Calculated properties

optB88-vdW//rev-vdW-DF2 run on Ru(acac)3(ads) → Ru(CH₃C(O)CHC(CH₂)O)(acac)2(ads) + H(ads) on B-precovered Ru(0001) (23.9 B/nm²), 1.59 nm² cell, acac: acetylacetonate (remark: the same calculation in rev-vdW-DF2 missed its lab check on clean surfaces' barriers; the surface itself rearranges; the layer rearranges into a lower form than its reference; the search may have missed a lower arrangement of the layer) finished: forward activation barrier from the adsorbed reactant = 1.24 eV, Ea,app (from the gas-phase reactant) = -0.74 eV, transition-state energy relative to that on the clean surface, both referenced to the gas phase = 2.14 eV
r2SCAN molecular dynamics run on wurtzite-phase ZnO (10-10), bare prior to replacing O with 2 F (4.5 per square nanometre), recoil ejection of ZnF from the surface, outward-normal kick to the whole ZnF group incl. shared ligands, 1 Zn-O, 4 Zn-F and 1 F-Zn bonds to the surface, Zn 0.88 Å below the highest atom, 1.34 nm² cell, 0 K, one trajectory, 7.219 eV recoil, departing fragment = kicked atoms plus ligands that stayed on them, minus any that broke away (remark: may be off, as the trajectory didn't conserve energy well) finished: spin moment integrated in the departing fragment's atomic spheres at 129.2 fs = 0.00 μB, spin moment integrated in the departing fragment's atomic spheres at 164.12 fs = 0.00 μB, spin moment integrated in the departing fragment's atomic spheres at 199.18 fs = 0.00 μB, spin moment integrated in the departing fragment's atomic spheres at 235.18 fs = 0.00 μB